First-principles data

Formula & Symmetry & System & Theory & 193 nm refractive index (RI) of the film & k (film, λ = 193 nm) \\
\hline
Al$_{2}$CaC$_{2}$ & P$\bar{3}$m1, #164 & gap: G0W0, wavelength: 193, period: 100, width: 30, height: 150 & r2SCAN with the gap of G0W0 from r2SCAN, with independent particles & 2.71 & 1.39 \\
PdMgF$_{6}$ & R$\bar{3}$, #148 & gap: G0W0, wavelength: 193, period: 100, width: 30, height: 150 & r2SCAN with the gap of G0W0 from r2SCAN, with independent particles & 1.80 & 0.22 \\